DFT results

At the r²SCAN level, hydrogen interstitial in a-InGaZnO4 (charge: -1, species: hydroxyl, metal neighbors of O: Ga 2.00 Å, Zn 2.04 Å, In 2.31 Å, H to next O: 1.9 Å) (remark: a learned potential made the glass; this method's wavenumbers just missed their lab check) shows a harmonic O-H stretching frequency of 3519 cm^-1, an interatomic distance of the O–H bond of 0.972 Å and a Bader charge of H of 0.56 e.